Calculated properties

Calculations on the aqueous cleavage of the Si-Si bond of SiH(SiH3)2-SiH3 (a cluster model of silicon) by OH⁻ (4 further explicit waters, etchant at 1 mol/L, associative path) with PBE0-D3(BJ)/SMD//B3LYP-D4 (remark: this method missed its lab check) yield a Gibbs free energy of the product complex relative to the separated reactants at 25 °C of -40.3 kJ/mol. With GGA-PBEsol, we obtain for the band of the bend of OH bonded to Hf and Si (one mode per cell) at the reacting site before the step O-HfI3* + H2O → O-HfI2(OH)* + HI (earlier: HfI4 binds at O-H and loses I as HI) on α-cristobalite SiO2(101) with 4.9 single silanols per nm² (1.6 nm² cell) (remark: such values missed their lab check in r2SCAN+rVV10) an ω_harm of 1176 cm^-1. Calculations on wurtzite-type GaN with lithium substituted on 12.5% and zirconium on 25% of the cation sites (zero stress, one Ga30Zr12Li6N48 SQS supercell, coherent switching path through the planar layered-hexagonal structure) with HSE06 on r2SCAN+rVV10 geometries (remark: not checked against measurements) yield a ferroelectric switching energy barrier of 147.3 meV per formula unit. Calculations on Sc-doped antipolar orthorhombic Pbca HfO2 with 12.5% Sc on the cation sites and 3.12% charge-compensating O vacancies on the O sites (coherent with the (111) plane of the polar phase at -2% biaxial strain, in its own most stable orientation, one SQS supercell (Hf28Sc4O62)) with r2SCAN+rVV10 yield a volume per cation site of 32.35 Å³ and a mean in-plane stress (tensile positive) of -6.0 GPa. Calculations on a surface Ru atom (bonded to 3 H and 9 Ru, and to Si of the adsorbate; 0.3 Å above the adsorbate-free surface's top heavy atom; one of 2 alike) beside reacted SiH2(NEt2)2 (turned into C8H23N2Si (with H from the slab, on Ru)) on H-covered Ru(0001) (θ = 1 ML, fcc sites) (surface coverage 0.63 nm⁻²) with r2SCAN ΔSCF on r2SCAN+rVV10 geometries (remark: its lab check passed, but had no case like this; other products may be lower) yield a Ru 3d5/2 BE (vs. EF, one-point calibration to experiment) of 279.99 eV, a ΔEB(Ru 3d5/2) relative to the substrate line of 0.00 eV, a Ru 3d5/2 BE shift from the substrate line (initial-state part only) of -0.10 eV and a final-state contribution to the Ru 3d5/2 core-level shift relative to the substrate peak of 0.10 eV. Calculations on orthorhombic ZrO2 (zirconium dioxide) (space group Pca21) (polar orthorhombic structure with a > c > b, pulled along [100], all other stress components relaxed to zero) with r²SCAN yield a separation of the zirconium–oxygen neighbours most extended by the load at 0% applied tensile strain of 2.267 Å, a separation of the zirconium–oxygen neighbours most extended by the load at 1% applied tensile strain of 2.292 Å, a separation of the zirconium–oxygen neighbours most extended by the load at 2.5% applied tensile strain of 2.340 Å, a separation of the zirconium–oxygen neighbours most extended by the load at 3.8% applied tensile strain of 2.395 Å, a separation of the zirconium–oxygen neighbours most extended by the load at 4.4% applied tensile strain of 2.434 Å and a separation of the zirconium–oxygen neighbours most extended by the load at 5% applied tensile strain of 2.483 Å. With HSE06//r2SCAN+rVV10, we obtain for initially clean m-HfO2(-111) with an adsorbed HBr density of 1.5 × 10¹⁴ cm⁻² (surface area of 1.31 nm² per cell) a vacuum level offset between the modified and unmodified surfaces (modified minus unmodified), referenced to the bulk-like region of the slab of 0.25 eV. With HSE, we obtain for Sc on Al's site next to Ti on Al's site in wurtzite AlN (space group P63mc) (charge 0, spin 1/2, about Cs symmetry, nucleus: N with 2 Al at 1.85 Å, 1 Sc at 2.03 Å and 1 Ti at 2.03 Å, 2.03 Å from the atom with the most spin) a PAW-sphere p spin population of the atom of 0.003 electrons. With LAK on r2SCAN geometries, we obtain for an O atom (bonded to 3 In at 2.01 to 2.14 Å) in amorphous In2O3 (a-In2O3) (defect-free quenched configuration #5) (remark: such values missed their lab check; a learned potential made the glass) a C_Q (e²qQ/h) of ¹⁷O of 4.16 MHz. Calculations on Bi(Si) in hexagonal NbSi2 (niobium disilicide) (space group P6222) with r²SCAN (remark: not checked against measurements) yield a solution energy of Bi relative to bulk Bi and bulk Si of 2.98 eV. Calculations on the etch step (*Si)SiBr3 + HBr(g) → *SiH + SiBr4(g) (HBr breaking the last Si-Si back bond; once the site has reacted with 2 HBr) on Si(111) surface with each topmost Si atom bonded to one H atom (simulation cell of 1.15 nm²) with HSE06-D3(BJ)//r2SCAN+rVV10 (remark: r2SCAN+rVV10 missed its lab check on barriers) yield a ΔE‡ relative to the adsorbed reactants of 1.52 eV, an E(TS) − E(separated reactants) of 1.25 eV and an effective activation energy Ea,eff (largest rise from any state to any subsequent state, desorption included) of 1.52 eV. Calculations on adsorbed Al(CH3)ClI splitting into adsorbed AlClI and CH3 on the η2-CuAl(001) slab (Al/Cu-terminated, axes b < c < a) with optB88-vdW//rev-vdW-DF2 (remark: the same calculation in rev-vdW-DF2 missed its lab check; no saddle was found on the path) yield an E_max(proposed path) − E(adsorbed reactant) of 0.55 eV and an energy of the highest point on the proposed path relative to the gas-phase reactant of -1.66 eV. Calculations on C-substituted AlAs (F-43m, As-site dopant fraction 6.25%, dopant concentration 1.4×10²¹ cm⁻³) (regularly spaced neutral dopants, constrained to the pristine r2SCAN cell) with r²SCAN (remark: not checked against measurements) yield an average linear lattice expansion if the cell were free to relax of -1.280 %, a relative change in lattice parameter per unit dopant concentration of -9.37 Å³ and a calculated bandgap variation arising from impurity-induced lattice strain alone of -0.058 eV. With r²SCAN, we obtain for an O atom (bonded to 3 Ga; 2.18 Å from the defect) at interstitial H (charge -1; as a hydroxyl; nearest metals Ga at 2.4 Å, Zn at 2.4 Å, In at 2.7 Å, Ga at 3.0 Å and Ga at 3.0 Å) in a-In–Ga–Zn–O with cation ratio In:Ga:Zn = 1:3:2 (remark: not checked against measurements; a learned potential made the glass; metals trap two of the electrons, and in HSE06 such forms are almost never as stable as charge +1; without the cell's charged background, about 0.2 eV higher per unit of positive charge; with the core hole its sign may differ) an O 1s binding energy shift without final-state effects, relative to the O average in the defect-free film of 0.85 eV and an initial-state O 1s core-level shift (CLS) from the same atom's binding energy in the pristine structure of 0.22 eV. Calculations on Ga(Si)-H(i) in zinc-blende SiGe (an ordered alloy, charge -1, spin 1/2, about Cs symmetry, nucleus: Ge with 4 Si at 2.39 to 2.40 Å, 5.8 Å from the atom with the most spin, mean of 2 alike) with HSE (remark: this charge is never the stable one; probably depends on the cell's size) yield a N↑ − N↓ in the atom's Voronoi cell of 0.011 electrons, a s contribution to the site's PAW-sphere spin magnetisation of 0.005 electrons and a PAW-sphere p spin population of the atom of 0.002 electrons. With HSE06 on r2SCAN geometries, we obtain for an H atom (neighbours In at 1.77 Å (which has 3 O), Ga at 1.94 Å (4 O); nearest O at 2.30 and 2.65 Å) at an O vacancy with one H 2.5 Å away (charge 0; as H on metal; the missing O was bonded to 3 In; the metals nearest to the vacant site are In at 2.1 Å, In at 2.1 Å, In at 2.2 Å, Zn at 2.9 Å and Ga at 3.5 Å) in amorphous InGaZnO4 (cooled at 3 K/ps) (remark: not checked against measurements; a learned potential made the glass; it may ionize in a larger cell; this form is never the stable one in HSE06) a Fermi contact term of the ¹H hyperfine interaction of 101 MHz, a weakest principal hyperfine coupling to the hydrogen-1 nucleus of 98.0 MHz, a principal value of A(¹H) with the second-largest magnitude of 100 MHz and a largest-magnitude principal value of the ¹H hyperfine tensor of 104 MHz. Calculations on a bilayer of HfSSe (S-Hf-Se from the bottom) on HfS2 in AbC BaC stacking (sites lettered from the bottom, anions in capitals, strained to a common lattice) with HSE06-D3(BJ) on r2SCAN+rVV10 geometries (remark: not checked against measurements) yield a potential step ΔV (upper minus lower vacuum) of -44.0 mV. With rev-vdW-DF2 on r2SCAN+rVV10 geometries, we obtain for the reaction Si-O + H2S → Si-SH + H-O of one molecule with one Si-O bond in amorphous SiO2 with one OH group per six Si atoms (Si36O75H6 model) (single typical site: bond length 1.59 Å, Si under attack with 4 O neighbors, departing O with 2 Si neighbors and a bond angle of 172°) (remark: barely checked against measurements; the glass is a bond-switching model; probably about 0.2 eV too low, to judge by coupled cluster on molecules; the attacked bond doesn't fully break) an energy of the activated complex relative to the free gas and the bare glass of 2.13 eV and a ΔE‡ relative to the molecule's lowest minimum beside the bond of 1.80 eV. With rev-vdW-DF2, we obtain for inward migration of F at the mixed Mo/Si-terminated (110) surface of tetragonal MoSi2 (1.9 F atoms/nm², from the most stable surface site to the most stable site 2.15–4.3 Å below the surface) (remark: not checked against measurements; the saddle leads to a state with a displaced host atom) an overall activation barrier Ea (not ZPE-corrected) of 5.42 eV. With GGA-PBEsol, we obtain for zinc blende Al0.75Sc0.25N with Zn on 2.08% of the cation sites and Hf on 2.08% of the cation sites (stress-free, one quasi-random Al34Sc12HfZnN48 cell) (remark: not checked against measurements) an energy relative to the wurtzite phase of 98.3 meV per formula unit. Calculations on Cd(Ga)-Cd(Ga) in wurtzite gallium(III) nitride (net magnetization 3 μB (q = +1), 2 μB (q = 0)) with HSE06 + one-dimensional multiphonon theory (remark: the spin is unsure; such values missed their lab check badly, and real capture can be far faster) yield a direct nonradiative multiphonon hole capture cross section at T = 300 K, initial charge state 0 of 2.9e-15 cm², a direct nonradiative multiphonon hole capture cross section at T = 150 K, initial charge state 0 of 3.5e-15 cm², a direct nonradiative multiphonon hole capture cross section at T = 450 K, initial charge state 0 of 2.8e-15 cm², a hole capture coefficient Cp at 300 K by direct multiphonon capture, initial charge state 0 of 2.9e-08 cm³/s and an Ea(σp) near 300 K, q = 0 before capture of 0.00 eV. With HSE06 (relaxed in HSE06), we obtain for one F atom replacing one O atom in amorphous In-Ga-Zn oxide (In:Ga:Zn atomic ratio 1:4:1) (3-fold O site, pre-defect distances 1.87/2.10 Å to Ga and 2.18 Å to In) (remark: a learned potential made the glass; not checked against measurements; one site in one model; one of its charges may have a lower form) a (-/+) charge transition level below the CBM of -0.98 eV. With HSE, we obtain for N on C's site next to Sc on Si's site in 4H-SiC (space group P63mc) (in its lowest form at each charge) (remark: not checked against measurements) a lowest eigenvalue of the elastic dipole tensor in charge state 0 (positive for lattice expansion) of 3.6 eV, an intermediate eigenvalue of the elastic dipole tensor in charge state 0 (positive for lattice expansion) of 9.5 eV and a largest eigenvalue of the defect force-dipole tensor at charge 0 (positive when the defect expands the lattice) of 15.0 eV. With TASK on r2SCAN geometries, we obtain for F-43m GaP containing 3.9×10²⁰ cm⁻³ of Ge_Ga defects (1.56% of Ga sites) (periodically repeated neutral dopants, lattice constants fixed at the undoped r2SCAN values, no SOC) (remark: not checked against measurements; its carriers are neither clearly free nor bound) a calculated ⟨E⟩ − Ev of the majority-spin impurity band in the bandgap of 2.25 eV, a calculated offset from the valence band maximum to the bottom of the majority-spin in-gap dopant band of 1.97 eV, a calculated energy from the top of the valence band to the top of the majority-spin impurity band within the bandgap of 2.34 eV, an electron occupancy of the in-gap impurity band in the majority-spin channel of 55 %, a projection of the spin-up (majority) in-gap impurity band onto the Ge atom of 24 % and an in-gap IB weight on the NN atoms of Ge (majority spin, ↑) of 35 %.